- bare W(110) surface, dicarbonyl(methylcyclopentadienyl)(nitrosyl)molybdenum adsorbed on a full inhibitor layer of acetic acid (bound by AcOH → C2H3O2* + ½ H2; 7.4 per nm²), simulation cell cross-section 1.48 nm²: rev-vdW-DF2//r2SCAN+rVV10 (remark: not checked against measurements) molecular adsorption energy (negative if bound) -0.43 eV
- carbon (space group #227), Fe_i defect, q = -2, without phonon-carrier scattering: PBEsol (partly with r2SCAN force constants) + T-matrix and Boltzmann transport (remark: the same calculation in r2SCAN missed its lab check on dopants that give free carriers; from a small supercell, whose images affect the defect strongly) critical defect density nc for a 10% loss of lattice thermal conductivity (LTC) at room temperature 8.5e+17 cm⁻³, critical defect density nc for a 50% loss of lattice thermal conductivity (LTC) at room temperature 1.1e+19 cm⁻³